DFT results

- amorphous Al₂O₃ with 7.2 OH/nm², tricarbonyl(2,3-dimethylbutadiene)ruthenium adsorbed, 1.11 nm² cell, gas at 10 Pa: transition-state theory on rev-vdW-DF2//r²SCAN+rVV10 (remark: not checked against measurements; one patch of a glass that a learned potential made; the slab has a lower form) log10 of the equilibrium fractional coverage by the intact molecule, ignoring reactions (250 °C) -6.9
- SiOCH, modeled as methylated amorphous SiO₂ with 2.8 Si-CH₃ and 1.4 OH per nm², 1-hexene adsorbed, 1.45 nm² cell, gas at 10 Pa: transition-state theory on HSE06-D3(BJ)//r²SCAN+rVV10 (remark: not checked against measurements; one patch of a glass that a learned potential made; the slab may have a lower form) log10 of the equilibrium fractional coverage by the intact molecule, ignoring reactions (250 °C) -6.4
- clean Ru(0001) surface, (2,4-dimethylpentadienyl)(ethylcyclopentadienyl)ruthenium adsorbed on a full inhibitor layer of acetylacetone (enol) (bound by Hacac → C5H7O2* + ½ H2; 2.5 per nm²), less one molecule per cell,, 1.57 nm² cell, gas at 10 Pa: transition-state theory on rev-vdW-DF2//r²SCAN+rVV10 (remark: not checked against measurements; with estimated vibrations) log10 of the equilibrium fractional coverage by the intact molecule, ignoring reactions (250 °C) -7.4
- a-Si₃N₄ slab terminated by NH₂ (4.3 nm⁻²) and NH (4.3 nm⁻²), tetrakis(dimethylamido)hafnium adsorbed on a full inhibitor layer of methanesulfonic acid (bound by MeSO3H + NH2* → CH3SO3* + NH3; 3.4 per nm²), less one molecule per cell,, 1.16 nm² cell, gas at 10 Pa: transition-state theory on r²SCAN+rVV10 (remark: not checked against measurements; one patch of a glass that a learned potential made; the slab has a lower form; with estimated vibrations) log10 of the equilibrium fractional coverage by the intact molecule, ignoring reactions (250 °C) -11.7
- clean TiN(100), dicarbonyl(methylcyclopentadienyl)(nitrosyl)molybdenum adsorbed on a full inhibitor layer of butanethiol (bound by BuSH → C4H9S* + ½ H2; 5.6 per nm²), less one molecule per cell,, 1.78 nm² cell, gas at 10 Pa: transition-state theory on optB88-vdW//r²SCAN+rVV10 (remark: not checked against measurements; the reference layer relaxed to a lower form; with estimated vibrations) log10 of the equilibrium fractional coverage by the intact molecule, ignoring reactions (250 °C) -7.6
- amorphous InGaZnO₄ with 6.9 OH/nm², tetrakis(dimethylamido)hafnium adsorbed on a full inhibitor layer of butanethiol (bound by BuSH + OH* → C4H9S* + H2O; 5.2 per nm²), 1.16 nm² cell, gas at 10 Pa: transition-state theory on optB88-vdW//r²SCAN+rVV10 (remark: not checked against measurements; one patch of a glass that a learned potential made; the slab has a lower form; with estimated vibrations) log10 of the equilibrium fractional coverage by the intact molecule, ignoring reactions (250 °C) -6.2
- amorphous HfO2 with 6.7 OH per nm², (cyclopentadienyl)tris(dimethylamido)hafnium adsorbed on a full inhibitor layer of benzenethiol (bound by PhSH + OH* → C6H5S* + H2O; 4.2 per nm²), less one molecule per cell,, 1.19 nm² cell, gas at 10 Pa: transition-state theory on HSE06-D3(BJ)//r²SCAN+rVV10 (remark: not checked against measurements; one patch of a glass that a learned potential made; with estimated vibrations) log10 of the equilibrium fractional coverage by the intact molecule, ignoring reactions (250 °C) -6.8
- Ge(100)-(2×1), with one H on each dimer atom, methylsilane adsorbed, 1.28 nm² cell, gas at 10 Pa: transition-state theory on ωB97M-V//r²SCAN+rVV10 (remark: not checked against measurements) log10 of the equilibrium fractional coverage by the intact molecule, ignoring reactions (250 °C) -8.2
- bare W(110), (cyclopentadienyl)tris(dimethylamido)hafnium adsorbed on a full inhibitor layer of benzaldehyde (bound by benzaldehyde → C7H5O* + ½ H2; 2.0 per nm²), 1.48 nm² cell, gas at 10 Pa: transition-state theory on optB88-vdW//r²SCAN+rVV10 (remark: not checked against measurements; with estimated vibrations) log10 of the equilibrium fractional coverage by the intact molecule, ignoring reactions (250 °C) -6.3
- clean Cu(111) surface, bis(cyclopentadienyl)cobalt adsorbed, 0.88 nm² cell, gas at 10 Pa: transition-state theory on r²SCAN+rVV10 log10 of the equilibrium fractional coverage by the intact molecule, ignoring reactions (250 °C) -3.0
- AlN(0001), with NH2 on three in four of the top Al atoms and NH3 on the rest, (dimethylamino)trimethylsilane adsorbed, 1.00 nm² cell, gas at 10 Pa: transition-state theory on HSE06-D3(BJ)//r²SCAN+rVV10 (remark: not checked against measurements; the polar slab has an unscreened field) log10 of the equilibrium fractional coverage by the intact molecule, ignoring reactions (250 °C) -7.9
- Cu₂O(100) model of the Cu native oxide, with 5.6 bridging OH sites per nm², HfCl4 adsorbed on a full inhibitor layer of butanethiol (bound by BuSH + OH* → C4H9S* + H2O; 5.6 per nm²), 1.43 nm² cell, gas at 10 Pa: transition-state theory on optB88-vdW//r²SCAN+rVV10 (remark: not checked against measurements; with estimated vibrations) log10 of the equilibrium fractional coverage by the intact molecule, ignoring reactions (250 °C) -9.2
- monoclinic ZrO₂(1̄11), hydroxylated (4.5 bridging OH per nm²), tetrakis(dimethylamido)hafnium adsorbed on a full inhibitor layer of aniline (bound by aniline + OH* → C6H6N* + H2O; 2.3 per nm²), less one molecule per cell,, 1.33 nm² cell, gas at 10 Pa: transition-state theory on r²SCAN+rVV10 (remark: not checked against measurements; with estimated vibrations) log10 of the equilibrium fractional coverage by the intact molecule, ignoring reactions (250 °C) -4.9
- clean Mo(110) surface, bis(tert-butylimido)bis(dimethylamido)molybdenum adsorbed on a full inhibitor layer of bis(dimethylamino)dimethylsilane (bound by SiMe2(NMe2)2 → SiC6H17N2* + ½ H2; 2.0 per nm²), less one molecule per cell,, 1.54 nm² cell, gas at 10 Pa: transition-state theory on r²SCAN+rVV10 (remark: not checked against measurements; the inhibitors move aside, over an unknown barrier; with estimated vibrations) log10 of the equilibrium fractional coverage by the intact molecule, ignoring reactions (250 °C) -3.8